Simulation summary

Calculations on rhombohedral Ge1 Se2 Sn1 (R3m) (carriers: electrons, per-atom: 0.05) with r²SCAN yield a r2SCAN superconducting T_c for n-type doping of 0.05 electrons/atom of 8.6 K, an anisotropic T_c at a doping of 0.05 electrons per atom (r2SCAN) of 8.3 K, an electron-phonon coupling strength calculated with r2SCAN for 0.05 added electrons per atom of 1.04 and a logarithmic average phonon frequency ω_log at a doping of 0.05 electrons per atom in r2SCAN of 9.8 meV.
With r²SCAN, we obtain for trigonal Ga2 Sb2 Te5 (P-3m1) (carriers: electrons, per-atom: 0.05) a r2SCAN superconducting T_c for n-type doping of 0.05 electrons/atom of 11.8 K, an anisotropic T_c at a doping of 0.05 electrons per atom (r2SCAN) of 12.8 K, an electron-phonon coupling strength calculated with r2SCAN for 0.05 added electrons per atom of 1.68 and a logarithmic average phonon frequency ω_log at a doping of 0.05 electrons per atom in r2SCAN of 6.8 meV.